First-principles data

DFT (r2SCAN) predicts that a (101̄4)-oriented surface of Dy₅Cr(BO₃)₆ (P3̄, No. 147) (on: cation) has an adsorption energy of H2O on a metal or metalloid ion of -1.37 eV, an adsorption energy of NH3 on a metal or metalloid ion of -1.49 eV and an adsorption energy of H2O on a metal or metalloid ion less that of NH3 of 0.12 eV.